Within TASK, a Ti2RuNiSb2(110) slab in I-42d (4.2 Å film) is found to have an ionisation energy of 3.83 eV.
Within PET-OMAD-S (machine-learned potential), tin incorporated on the indium sublattice (SnIn) (next to 1 N) in In3AlN2As2 in Cm (1 in 12) is found to have a substitution energy E_sub of 0.05 eV.
Ca2PbSnO6 in P21/c was studied in SevenNet-0+D3(BJ) (machine-learned potential), where its Hill shear modulus equals 60.13 GPa, its modulus of elasticity (Hill average) equals 156.4 GPa, its ν_VRH equals 0.301, its longitudinal acoustic velocity (polycrystalline average) equals 5.790 km s⁻¹, its isotropic aggregate VS equals 3.091 km s⁻¹ and its Debye temperature derived from elastic moduli equals 434.5 K.
Ni6Cu2SnPb11 in Pm was studied in LDA, where its theoretical electronic band gap equals 0.00 eV.